Simulation summary

r²SCAN run on Li4Sn3S8 (R-3m) finished: ab-plane effective electron mass = 0.43 mₑ, electron effective mass along the c axis = 0.54 mₑ
r²SCAN run on Y2RuRhZn (Imm2) finished: bulk modulus B = 111 GPa
r²SCAN run on Sc4Ir3Al (P4/mmm) finished: average Bader charge of Sc = 1.58 e, average Bader charge of Ir = -2.01 e, average Bader charge of Al = -0.30 e
r²SCAN run on RuZn6 (Fm-3m) finished: shear modulus of elasticity = 54.9 GPa, elastic modulus (E) = 143 GPa, Poisson's coefficient ν = 0.30, volumetric mass density = 7.86 g/cm3, bulk modulus = 121 GPa, elastic anisotropy (universal index) = 1.3
r²SCAN run on Ce4Rh12Si (Im-3m) finished: elastic modulus c11 = 249 GPa, elastic modulus c12 = 151 GPa, elastic modulus c44 = 30.0 GPa
r²SCAN run on Yb (Fm-3m) finished: average volume of ytterbium atoms by Bader partitioning = 35.1 Å³
r²SCAN+rVV10 run on Zn(H2PO2)2 (Pmma) finished: shear modulus of elasticity = 13.2 GPa, elastic modulus (E) = 34.9 GPa, Poisson's coefficient ν = 0.33, volumetric mass density = 2.63 g/cm3, bulk modulus = 30.4 GPa, elastic anisotropy (universal index) = 4.5
r²SCAN+rVV10 run on CsIn2Sn2Br7 (Imm2) finished: cell volume per atom = 36.9 Å³ per atom